{"compound": "tetragonal MoNiAu2", "space_group": "P4mm, no. 99", "system": "neutral Ni-on-Au antisite defect (next to 8 Au and 4 Ni), calculated in a cell of 32 atoms", "method": "BEEF-vdW", "DOS near E_F (about ±0.4 eV) [states/eV per atom]": 0.755}
{"compound": "tetragonal Sc4Ru3Si", "space_group": "P4/mmm, no. 123", "system": "(110) surface, t_film = 9.1 Å", "method": "HSE", "DOS near E_F (about ±0.2 eV) [states/eV per atom]": 0.533}
{"compound": "hexagonal SrMgAl4", "space_group": "P6/mmm, no. 191", "method": "r2SCAN+SOC", "mean atomic volume [A^3/atom]": 22.4}
{"compound": "trigonal La3CoAl3Sn2", "space_group": "P31m, no. 157", "system": "neutral vacant Al site, 27-atom simulation cell, with respect to the elemental phases", "method": "GGA-PBEsol", "defect formation enthalpy ΔH_f [eV]": 1.53}
{"compound": "WB", "space_group": "C2/c", "system": "Cd substituting for W, 1 in 14", "method": "HSE", "DOS near E_F (about ±0.4 eV) [states/eV per atom]": 0.295}
{"compound": "cubic TiNbVIr", "space_group": "F-43m, no. 216", "system": "(110) surface, t_film = 13.1 Å", "method": "HSE12s", "WF [eV]": 4.46}
{"compound": "Fe4CoPdNi2", "space_group": "I4mm", "method": "r²SCAN", "DOS near E_F (about ±0.2 eV) [states/eV per atom]": 0.797, "spin polarisation near the Fermi level [%]": -66.87, "G_H [GPa]": 60.74, "polycrystalline Young's modulus (Hill) [GPa]": 163.9, "c11 [GPa]": 218.6, "c12 [GPa]": 142.1}
{"compound": "monoclinic Y5ZrSb6", "space_group": "C2/m, no. 12", "system": "(010) surface, t_film = 12.8 Å", "method": "r2SCAN+SOC", "remark": "doubtful: it includes the strain energy of another functional's geometry", "surface energy γ [J/m²]": 1.10}
{"compound": "VMo11", "space_group": "Immm", "system": "(001) surface, 19.8 Å film", "method": "HSEsol", "DOS near E_F (about ±0.2 eV) [states/eV per atom]": 0.520}
{"compound": "CuPdAu7", "space_group": "P312", "method": "revTPSS", "remark": "doubtful: it includes the strain energy of another functional's geometry", "ΔE_f [eV atom⁻¹]": -0.02}
{"compound": "monoclinic CuAu3In5Sn3", "space_group": "Cm, no. 8", "method": "HSE", "DOS near E_F (about ±0.4 eV) [states/eV per atom]": 0.295, "E_mix (ref. Au4In5Sn3 and Cu4In5Sn3, both I-42m) [meV per atom]": 4.191}
{"compound": "monoclinic C2BiO3", "space_group": "C2/m, no. 12", "system": "neutral vacant O site (1-fold site), calculated in a cell of 36 atoms", "method": "r2SCAN+D3(BJ)", "avg. 1NN radial relaxation around the defect (+ outward, − inward) [Å]": -0.269, "largest displacement magnitude among host-lattice atoms [Å]": 0.586}
{"compound": "tetragonal V2Pd", "space_group": "P4/nmm, no. 129", "system": "(100) surface, t_film = 4.4 Å", "method": "r²SCAN", "DOS near E_F (about ±0.2 eV) [states/eV per atom]": 0.887}
{"compound": "HfGeSiN4", "space_group": "Cm", "system": "Ta substituting for Hf (6-fold site), 1 in 4", "method": "r²SCAN", "remark": "doubtful", "substitution energy [eV]": 1.95}
{"compound": "orthorhombic BiNbO4", "space_group": "Cmc2_1, no. 36", "system": "(110) surface, t_film = 11.3 Å", "method": "MS2", "electron affinity [eV]": 3.74}
{"compound": "monoclinic SrLaCuSe3", "space_group": "P2_1/m, no. 11", "system": "(010) surface, t_film = 8.2 Å", "method": "HISS+SOC", "electron affinity [eV]": 2.65}